Simulation summary

PBEsol on rescaled r2SCAN geometries gives a free-standing 3.07 nm thick (111) film of Al3Sc in Pm-3m, cubic (13 ML, T = 300 K, I ∥ [10-1]) (remark: not checked against measurements) a ballistic conductance per unit width at E − EF = -0.2 eV of 17.7 G₀/nm, a ballistic conductance per unit width at E − EF = -0.1 eV of 15.6 G₀/nm, a ballistic conductance per unit width at E − EF = +0.1 eV of 15.3 G₀/nm and a ballistic conductance per unit width at E − EF = +0.2 eV of 15.6 G₀/nm.
ωB97X-D3(BJ) gives gaseous SiCl3NHC(CH3)3 a total dipole moment of 3.02 D.
r²SCAN gives a Zn atom (bonded to 5 O at 1.96 to 2.12 Å) in amorphous In-Ga-Zn oxide (In:Ga:Zn = 1:1:4) (defect-free, quenched sample 1) (remark: such values missed their lab check; a learned potential made the glass) a QCC C_Q for Zn-67 of -20.5 MHz and an EFG asymmetry parameter η of 0.29.
r²SCAN predicts that an O atom (bonded to 2 In and 1 Zn; to 2 In and 2 Zn without the defect; 3.07 Å from the defect) at an O vacancy (charge 0; the missing O was bonded to 1 In, 1 Ga and 2 Zn; nearest metals Ga at 1.7 Å, Zn at 1.8 Å, Zn at 2.3 Å, In at 2.4 Å and Zn at 3.2 Å) in amorphous InGaZnO4 (a-InGaZnO4) (remark: such values missed their lab check; a learned potential made the glass) has a ¹⁷O quadrupolar coupling constant C_Q of 4.81 MHz and an EFG asymmetry parameter η of 0.15.